Computed values

gaseous IrH2, name: iridium dihydride by ωB97X-D3(BJ) -> zero point energy (ZPE) 0.340 eV
gas-phase reaction BH2N(C(CH3)(NCH(CH3)2))(CH(CH3)2) → BH2N(C(CH3)(NCHCH3))(CH(CH3)2) + CH3 by RPBE//PBE0-D3(BJ) (remark: not checked against measurements) -> reaction enthalpy at 298 K 262.0 kJ mol⁻¹
abstraction NbBr₅(g) + CH₃(g) → NbBr₄(g) + CH₃Br(g) by transition-state theory with Eckart tunneling on r²SCAN-D4//ωB97X-D3(BJ) (remark: not checked against measurements) -> log₁₀ of the second-order rate constant (cm³ molecule⁻¹ s⁻¹) in the infinite-pressure limit at 100 °C -12.6, log₁₀ of the second-order rate constant (cm³ molecule⁻¹ s⁻¹) in the infinite-pressure limit at 200 °C -12.5, log₁₀ of the second-order rate constant (cm³ molecule⁻¹ s⁻¹) in the infinite-pressure limit at 300 °C -12.5, log₁₀ of the second-order rate constant (cm³ molecule⁻¹ s⁻¹) in the infinite-pressure limit at 400 °C -12.4
amorphous InGaZnO4 of low density (5.53 g/cm³), O atom (bonded to 2 In, 1 Ga and 1 Zn; 3.59 Å from the defect) at an O vacancy (charge +2; the missing O was bonded to 2 In and 1 Zn; nearest metals Zn at 2.8 Å, In at 2.9 Å, Zn at 3.2 Å, In at 3.3 Å and Ga at 3.6 Å) by LAK on r²SCAN geometries (remark: such values missed their lab check; a learned potential made the glass) -> ¹⁷O quadrupolar coupling constant C_Q -2.67 MHz
Al(N(CH₃)₂)Br* decomposition to AlBr* and N(CH₃)₂* on the Al termination of Al₃Ta(110) by harmonic transition-state theory on RPBE//rev-vdW-DF2 -> log10 of the forward rate constant in s⁻¹ at 200 °C 1.9, log10 of the forward rate constant in s⁻¹ at 300 °C 3.9, log10 of the forward rate constant in s⁻¹ at 400 °C 5.3
H(ads) on Ru(0001) predosed with H to 7.9 atoms per nm², 1.02 nm² cell by rev-vdW-DF2 -> shortest H–Ru bond length between adsorbate and surface 1.90 Å
B/P co-doped amorphous silica (3 B and 2 P per 14 Si, Si₂₈B₆P₄O₇₅ supercell), one NO molecule, at one cell's bottleneck, in a ring of 4 Si, 1 B, 2 P and 7 O atoms, centred 1.88 Å from the nearest atom of the undisturbed glass, closest contact N to O 2.33 Å by r²SCAN+rVV10 (remark: the glass is a bond-switching model; the search can miss sites where the gas takes an electron or reacts) -> length of the activated jump 5.0 Å, largest shift in position of a glass atom from before to after the hop 0.5 Å, ΔE‡ for that one hop from the shallower to the deeper site (coarser settings) 0.49 eV, saddle-point energy of that single hop relative to its lower-energy endpoint (lower-precision settings) 0.85 eV
yttrium–gallium co-doped tetragonal Hf₀.₅Zr₀.₅O₂ (P42/nmc), on 3.12% and 3.12% of cation sites respectively, with 1.56% of O sites vacant as compensation, stress-free, one quasi-random Hf15Zr15YGaO63 cell by r²SCAN+rVV10 (remark: not checked against measurements; the tetragonal cell is distorted, and is tetragonal only on average) -> VRH bulk modulus 183 GPa, shear modulus (Voigt–Reuss–Hill average) 59 GPa
BaAg (Pnma), r2SCAN structure, axes b < c < a by HSE06 -> Sharvin conductance per unit area through the (111) plane 0.281 ×10¹⁵ S/m²
Pca2₁ ZrO₂ with 6.25% Al on cation sites, compensated by vacancies on 1.56% of O sites, stress-free, one quasi-random Zr30Al2O63 cell, lowest unconstrained path found for polarization reversal in 32 formula units by PBEsol (remark: not checked against measurements) -> energy barrier for polarization reversal 24.4 meV per formula unit
SiMe3(NEt2) adsorbed on amorphous SiO2 with 4.1 Si-CH3 per nm², coverage 0.69 per nm², intact by r²SCAN+rVV10 (remark: not checked against measurements; one small patch, and a learned potential made the glass) -> Ead (negative values indicate attraction to the surface) -0.61 eV
aqueous [MoF(OH)3(H2O)2]⁻, octahedral, quartet by B3LYP-D4/C-PCM with no outer waters -> length of the Mo–F bond 2.039 Å, shortest Mo–O(hydroxo) bond distance 2.062 Å, length of the longest molybdenum–hydroxide bond 2.104 Å, shortest molybdenum–water bond length 2.247 Å, maximum Mo–O(water) bond length 2.273 Å